formula	case	method	remark	vertical CTL (+1 → 0) referenced to the VBM of a-Si3N4 [eV]	relaxation energy after the vertical transition from charge +1 to 0 [eV]	vertical CTL (0 → +1) referenced to the VBM of a-Si3N4 [eV]	relaxation energy after the vertical transition from charge 0 to +1 [eV]	ΔQ (+1/0) [amu^½ Å]
O interstitial near the SiO2/Si3N4 interface	z = 0.5 Å into a-Si3N4 (z = 0 at interface 1), nearest bonded atoms 2 Si at q = +1 and 2 Si at q = -2	HSE06	one site in one model; the glass itself may hold the carrier; this method missed its lab check	1.36	1.07	-0.29	0.58	1.8